First-principles data

Ga dangling bond with two As and one O back-bond near the Al₂O₃/cation-terminated In₀.₅Ga₀.₅As(001) interface, site in In₀.₅Ga₀.₅As, distance to interface 2 = 0.3 Å, lower (001) face terminated by cations, next to Al₂O₃
functional: hybrid DFT (HSE06)
remark: one site in one model; one charge is only metastable; its depth differs with its charge; this method failed its lab check on Si and SiC; includes rebonding
Franck–Condon (vertical) charge transition level, -1 → 0, above the In₀.₅Ga₀.₅As valence band edge: -0.06 eV
Franck-Condon relaxation energy in charge state 0 after the vertical transition from -1: 0.97 eV
1D configuration coordinate offset ΔQ, charge states 0/-1: 16.7 amu^½ Å